Computed values

Rh(111) with adsorbed RhHCl2 by optB88-vdW//rev-vdW-DF2 (remark: the same calculation in rev-vdW-DF2 missed its lab check) → formation energy (against Rh(s), HCl(g) and H2(g)) -1.69 eV
adsorbed SiHI on Ni/Si-terminated NiSi(111) by optB88-vdW//rev-vdW-DF2 (remark: the same calculation in rev-vdW-DF2 missed its lab check) → formation energy (against SiH4(g), HI(g) and H2(g)) -1.76 eV
Ni(cyclo[CCHCHCHCH])(CH2CHCH2) adsorbed on Al/Ni-terminated NiAl(110) precovered with 3.2 I per nm², 0.94 nm² cell by RPBE//rev-vdW-DF2 (remark: the same calculation in rev-vdW-DF2 missed its lab check on clean surfaces; the layer rearranges into a higher form than its reference, and a lower one may exist) → formation energy (against Ni(s), CH4(g) and H2(g)) 11.97 eV, change in adsorption energy from the clean surface (positive if weaker) 0.84 eV
Pt(111) with adsorbed CH3N(CH2)CH3 by r2SCAN+rVV10//rev-vdW-DF2 (remark: the same calculation in rev-vdW-DF2 missed its lab check) → formation energy (against CH4(g), NH3(g) and H2(g)) 1.55 eV
N2 interstitial in melt-quenched amorphous InGaZnO4 (quench rate: 270 K/ps), at the edge of a void, where it stays intact as N2 at net charge 0, neither N attached to a metal, electron chemical potential at the CBM, N2 gas reservoir by HSE06 (relaxed in HSE06) (remark: a learned potential made the glass; not checked against measurements; without dispersion; one site in one model) → formation energy (charge 0) 0.24 eV
Ru(0001) with adsorbed CCHCCHCHCC by r2SCAN+rVV10//rev-vdW-DF2 (remark: the same calculation in rev-vdW-DF2 missed its lab check) → formation energy (against CH4(g) and H2(g)) 7.85 eV
near-interfacial V_O in an amorphous Al2O3/InGaZnO4 bilayer, both layers amorphous, a-Al2O3 side, 4.3 Å from interface 1, site with 4 Al nearest neighbors, Fermi level at the valence band maximum of a-InGaZnO4, O2 molecule reference by HSE06 hybrid DFT (remark: one site in one model; includes a wider rearrangement of the stack; a lower structure may be missing; not checked against measurements) → formation energy (charge +2) -1.24 eV
O monovacancy close to the am-Al2O3/beta-Ga2O3(-201) heterointerface, 5.4 Å into the amorphous Al2O3 from interface 2, at a site bonded to 3 Al, Fermi level at the VBM of β-Ga2O3, against O2 molecules by HISS (remark: one site in one model; not converged with the cell's size; a lower structure may be missing; not checked against measurements) → formation energy (charge +2) -4.11 eV
interstitial H near the interface of Al2O3 on GaN(0001), 1.3 Å into the GaN from interface 1, the Ga face, (0001), of GaN against Al2O3, bonded to 1 N at charge +1, bonded to 1 Ga at charge -1, Fermi level at the VBM of GaN, against H2 molecules by r2SCAN meta-GGA (remark: one site in one model; its depth differs with its charge; not checked against measurements) → formation energy (charge -1) 3.59 eV
molecular H2 interstitial defect in amorphous InZnO (In/Zn = 2/1), site-averaged next to voids, Fermi level at E_c, reference state: gaseous H2 by HISS (remark: a learned potential made the glass; not checked against measurements) → formation energy (charge 0, where H2 splits as it settles) -0.31 eV, formation energy (charge 0, where H2 stays whole) 0.27 eV
CHCHC adsorbed on Ru/Si-terminated CsCl-type RuSi(110) by RPBE//rev-vdW-DF2 (remark: the same calculation in rev-vdW-DF2 missed its lab check) → formation energy (against CH4(g) and H2(g)) 4.93 eV
Ir(CH3NC(CH3)NCH2)(CO)2 adsorbed on the Al/Ir-terminated IrAl(110) surface by rev-vdW-DF2 (remark: this method missed its lab check) → formation energy (against Ir(s), CH4(g), NH3(g), H2O(g) and H2(g)) 6.55 eV
c-CCCH2CH2CH(O)CHCH2CH2/Ir(211) by optB88-vdW//rev-vdW-DF2 (remark: the same calculation in rev-vdW-DF2 missed its lab check) → formation energy (against H2O(g), CH4(g) and H2(g)) 5.97 eV
N_O defect in a-In-Zn-O (In/Zn = 5/1), site: O, original coordination: 3 In (2.04, 2.11, 2.15 Å), Fermi level: CBM, reference states: ½N2 and ½O2 by r2SCAN meta-GGA (remark: a learned potential made the glass; not checked against measurements, and a related check on crystals missed; one site in one model) → formation energy (charge -1) 4.57 eV
adsorbed RhH(CO)2 on Al/Rh-terminated RhAl(110) by RPBE//rev-vdW-DF2 (remark: the same calculation in rev-vdW-DF2 missed its lab check) → formation energy (against Rh(s), CH4(g), H2O(g) and H2(g)) 2.76 eV
oxygen interstitial defect in a-In-Zn-O, In/Zn = 1/2, at a site where it rests at charge 0 as a peroxide ion, with O bonded to Zn at 1.97 Å, In at 2.09 Å, and O bonded to Zn at 2.06 Å, Zn at 2.12 Å, Zn at 2.18 Å, Fermi level at the conduction band minimum, against ½O2 by DD-PBE0 (remark: a learned potential made the glass; not checked against measurements, and a related check on crystals missed; one site in one model) → formation energy (charge 0) 0.74 eV, formation energy (charge -2) -0.71 eV
N on O's site in amorphous In-Ga-Zn oxide (In:Ga:Zn = 2:1:3), at an O site originally bonded to Zn at 1.98 Å, Zn at 2.02 Å, In at 2.07 Å, In at 2.23 Å, Fermi level at the conduction band minimum, against ½N2 and ½O2 by HSE06 hybrid DFT (remark: a learned potential made the glass; not checked against measurements, and a related check on crystals missed; a single hole may be bound too weakly; one site in one model) → formation energy (charge 0) 5.03 eV
Mo(110) with adsorbed MoHOF3 by r2SCAN+rVV10//rev-vdW-DF2 (remark: the same calculation in rev-vdW-DF2 missed its lab check; some starts fell apart, so it may be short-lived) → formation energy (against Mo(s), HF(g), H2O(g) and H2(g)) -4.67 eV
F interstitial in amorphous In-Ga-Zn-O (In:Ga:Zn = 1:2:1), site where it relaxes to a fluoride ion in charge state -1, F coordinated to two Ga atoms at 1.89 and 2.21 Å, E_F at the CBM, relative to ½F2 by r2SCAN meta-GGA (remark: a learned potential made the glass; not checked against measurements; one site in one model) → formation energy (charge -1) -3.47 eV
N-vacancy defect near the interface between Si3N4 and Si(001), 3.7 Å into a-Si3N4 from interface 1, 3 Si neighbors, E_F = E_VBM(Si), N2 molecule reference by HSE06 hybrid DFT (remark: one site in one model; not checked against measurements) → formation energy (charge +1) 3.99 eV, formation energy (charge 0) 4.59 eV, formation energy (charge -1) 5.33 eV
adsorbed Hf(NH2) on Hf/N-terminated HfN(100) by optB88-vdW//rev-vdW-DF2 (remark: the same calculation in rev-vdW-DF2 missed its lab check) → formation energy (against Hf(s), NH3(g) and H2(g)) -0.04 eV
Al(hfac) adsorbed on Al-terminated θ-CuAl2(001), hfac: hexafluoroacetylacetonate by r2SCAN+rVV10//rev-vdW-DF2 (remark: the same calculation in rev-vdW-DF2 missed its lab check) → formation energy (against Al(s), H2O(g), CH4(g), HF(g) and H2(g)) 7.55 eV
interstitial O in amorphous In-Ga-Zn oxide (In:Ga:Zn = 1:4:1), at a site where it rests at charge 0 as a peroxide ion, with O bonded to Ga at 1.92 Å, Ga at 1.95 Å, and O bonded to Ga at 2.03 Å, Zn at 2.06 Å, Fermi level at the conduction band minimum, against ½O2 by DD-PBE0 (remark: a learned potential made the glass; not checked against measurements, and a related check on crystals missed; a single hole may be bound too weakly; one site in one model) → formation energy (charge -1) -0.40 eV
self-trapped holes (a peroxide at charge +2) in amorphous Ga-Zn oxide (Ga:Zn = 5:1), on atoms within a few Å of an O site at the top of the valence band, originally bonded to Ga at 1.90 Å, Ga at 1.90 Å, Zn at 2.07 Å, Ga at 2.29 Å, Fermi level at the conduction band minimum, against the perfect film by r2SCAN meta-GGA (remark: a learned potential made the glass; not checked against measurements, and a related check on crystals missed; a single hole may be bound too weakly; one site in one model; the holes would rather be in the valence band) → formation energy (charge +1) 2.34 eV